Q: What does ωB97X-D3(BJ) give for gaseous Mn(O2CH)2⁻ (septet, anion of: bis(formato)manganese) (remark: a ground state's spin is unsure)?
A: The shortest Mn-O distance (center to ligand) is 2.199 Å, the longest Mn-O distance (center to ligand) is 2.370 Å, the smallest O-Mn-O angle is 58 degrees and the largest O-Mn-O angle is 132 degrees.

Q: What does ωB97X-D3(BJ) give for gaseous Mn(O2CH)⁻ (sextet, anion of: (formato)manganese)?
A: The shortest Mn-O distance (center to ligand) is 2.411 Å, the longest Mn-O distance (center to ligand) is 2.433 Å and the O-Mn-O angle is 55 degrees.